Calculated properties

Experiment gives unstrained GeO2 (hexagonal, quartz type, P3121) a band gap of 6.6 eV. With r2SCAN meta-GGA, we obtain for alpha-quartz GeO2 (P3121) (-3% uniaxial strain along [0001]) a calculated electronic band gap of 4.07 eV.

Experimentally, unstrained AlAgS2 (chalcopyrite, I-42d) has a band gap of 3.13 eV. With HSE06 hybrid DFT, we obtain for chalcopyrite AlAgS2 (+1% biaxial strain in the (100) plane) a calculated electronic band gap of 3.14 eV.